Calculated properties

compound	symmetry	case	functional	result
tetragonal ScZr3Cu4(110)	P4/mmm	9.1 Å thick layer	hybrid DFT (HSE06)	DOS near EF (about ±0.2 eV) 0.650 states/eV per atom
La2Ir2Pt2P3	I-4m2	-	r2SCAN+SOC	DOS near EF (about ±0.2 eV) 0.374 states/eV per atom
orthorhombic YNiAl3(001)	Pnma	21.1 Å thick layer	hybrid DFT (HSE06)	DOS near EF (about ±0.2 eV) 0.334 states/eV per atom
Pt8Al	I4/mmm	(100) surface, 8.3 Å film	DFT-PBEsol	DOS near EF (about ±0.2 eV) 1.240 states/eV per atom
orthorhombic CaAg2Sn(001)	Pmmn	10.6 Å thick layer	DFT-PBEsol	DOS near EF (about ±0.2 eV) 0.279 states/eV per atom
tetragonal PtNiSi	P4/nmm	-	DFT (r2SCAN)	DOS near EF (about ±0.2 eV) 0.109 states/eV per atom
tetragonal Sc4AsSe4	I4/m	-	BEEF-vdW	DOS near EF (about ±0.2 eV) 0.341 states/eV per atom
rhombohedral SrMg2Cu2Sn2(10-11)	R-3m	11.5 Å thick layer	TM	DOS near EF (about ±0.2 eV) 0.348 states/eV per atom
rhombohedral MgCu2Zn4(0001)	R-3m	18.5 Å thick layer	r2SCAN+D3(BJ)-ATM	DOS near EF (about ±0.2 eV) 0.256 states/eV per atom
L12 VPt3(311)	-	4.7 Å thick layer	DFT (r2SCAN)	DOS near EF (about ±0.2 eV) 0.814 states/eV per atom; spin polarization P close to the Fermi level 34.65 %; highest spin moment of any atom 1.451 Bohr magnetons
orthorhombic SrLa5Au6(010)	Cmmm	7.9 Å thick layer	r2SCAN+SOC	DOS near EF (about ±0.2 eV) 0.854 states/eV per atom
monoclinic TiTa2Nb2(100)	C2/m	20.0 Å thick layer	DFT (LDA)	DOS near EF (about ±0.2 eV) 1.454 states/eV per atom